Calculated properties

1. bare Si(001)-2×1, band of the Si-Si stretch of SiH2 bonded to Si (one mode per cell) at the reacting site after the step Si2H6(g) → Si2H5* + H* (at the two atoms of one dimer (bare Si and bare Si)), computational cell 2.4 nm² in area: r²SCAN+rVV10 (remark: not checked against measurements; this method's intensities are noisy on Si and Ge, and weak ones by twofold or more; the product may have lower forms) per-cell infrared absorption intensity for light polarized normal to the surface 1.2 km/mol
2. α-cristobalite SiO₂(101) with a single-silanol density of 4.9 nm⁻², band of the bend of OH bonded to Si (one mode per cell) at the reacting site before the step Hf-O-H* + SiCl4 → Hf-O-SiCl3* + HCl (earlier: HfCl4 binds at O-H and loses Cl as HCl, then H2O replaces the grafted group's Cl with OH, releasing HCl (three times)), computational cell 1.6 nm² in area: r²SCAN+rVV10 (remark: not checked against measurements) per-cell infrared absorption intensity for light polarized normal to the surface 34 km/mol
3. (NH₂ + H)/AlN(101̄0) at full coverage (one NH₂ atop each surface Al, one H atop each surface N), band of the antisymmetric N-H stretch of weakly hydrogen-bonded NH2 bonded to Al (6 modes per cell) at the reacting site before the step N-H* + HfCl4 → N-HfCl3* + HCl, computational cell 0.9 nm² in area: HSE06-D3(BJ) (remark: not checked against measurements) per-cell infrared absorption intensity for light polarized normal to the surface 4.1 km/mol
4. hydroxylated m-HfO₂(1̄11) surface (OH coverage: 2.3 nm⁻² terminal, 2.3 nm⁻² bridging), band of the antisymmetric C-H stretch of CH3 bonded to N (the higher in wavenumber of 2 such; 2 modes per cell) at the reacting site after the step O-H* + SiMe2(NMe2)2 → O-SiMe2(NMe2)* + HNMe2, computational cell 1.3 nm² in area: rev-vdW-DF2 (remark: not checked against measurements; the product may have lower forms) per-cell infrared absorption intensity for light polarized normal to the surface 0.4 km/mol
5. (0001) face of beta-Si₃N₄ carrying 6.0 NH₂ sites and 6.0 NH sites per nm², band of the antisymmetric N-H stretch of weakly hydrogen-bonded NH2 bonded to Si (2 modes per cell) at the reacting site before the step N-H* + SiMe2(NMe2)2 → N-SiMe(NMe2)2* + CH4, computational cell 1.5 nm² in area: r²SCAN+rVV10 (remark: not checked against measurements) per-cell infrared absorption intensity for light polarized normal to the surface 7.3 km/mol
6. (2×1)-reconstructed Ge(100) surface with each dimer atom capped by a single H, band of the Ge-H stretch of GeH bonded to three Ge (3 modes per cell) at the reacting site before the step Ge-H* + MoO2Cl2 → Ge-MoO2Cl* + HCl, computational cell 1.3 nm² in area: PBEsol (remark: not checked against measurements; rough, from few k-points) in-plane infrared intensity Ix + Iy per cell 110 km/mol
7. bare Al(111), band of the Mo-O stretch of O bonded to Mo (one mode per cell) at the reacting site after the step MoOCl4 → MoOCl3* + Cl*, 1.1 nm² cell: rev-vdW-DF2 (remark: not checked against measurements; the product may have lower forms) per-cell infrared absorption intensity for light polarized normal to the surface 33 km/mol
8. pristine (0001) facet of alpha-Al₂O₃, band of the antisymmetric Si-C stretch of CH3 bonded to Si (mixed with the rock of CH3 bonded to Si; one mode per cell) at the reacting site after the step SiMe3(NMe2) → SiMe3* + NMe2*, computational cell 1.4 nm² in area: PBEsol (remark: not checked against measurements; the product may have lower forms) per-cell infrared absorption intensity for light polarized normal to the surface 18 km/mol
9. bare Co(0001), band of the S-C stretch of CH2 bonded to C and S (mixed with the skeletal bend at CH2 bonded to C and S; one mode per cell) at the reacting site after the step EtSH → SEt* + H* (EtSH dissociates at a bond to H), 0.8 nm² cell: rev-vdW-DF2 (remark: not checked against measurements; the product may have lower forms) per-cell infrared absorption intensity for light polarized normal to the surface 0.0 km/mol